{"compound": "glassy InGaZnO4", "system": "Ga atom (neighbours O at 1.92, 1.95, 1.98, 2.00 and 2.03 Å; H at 1.83 Å; nearest metal Zn at 2.85 Å; 1.83 Å from the defect) at interstitial H (charge -1; as H on metal; nearest metals Ga at 1.8 Å, In at 1.9 Å, Ga at 2.7 Å, Zn at 3.0 Å and In at 3.1 Å)", "method": "r²SCAN ΔSCF", "remark": "not checked against measurements; a learned potential made the glass; usually not the lowest form at this charge; without the cell's charged background, about 0.2 eV higher per unit of positive charge", "core-level Ga 2p binding-energy shift (relative to its element's mean in the defect-free film) [eV]": -0.46}